Simulation summary

Within r2SCAN meta-GGA, Co8S9Cl60 (#3) is found to have a V/N of 24.2 Å3/atom.
SnHgF6 (#148) was studied in r2SCAN meta-GGA, where its V/N equals 15.2 Å3/atom.